## NbNi14Zn [P4/mmm], Co on the Ni site (site 4 of 5), 1 in 28
DFT-PBEsol results
substitution energy E_sub: 0.29 eV

## LaRh2P2(100) surface [I4/mmm], 6.2 Å film
r2SCAN+SOC results
calculated E_gap: 0.00 eV

## ScNbGe(001) surface [I4/mmm], 14.8 Å film
DFT-HSE06 results
N(E) within ~0.2 eV of E_F: 0.596 states/eV per atom

## CaLa4Y [P4/mmm], (101) surface, 10.7 Å film
DFT-HSE06 results
N(E) within ~0.2 eV of E_F: 1.160 states/eV per atom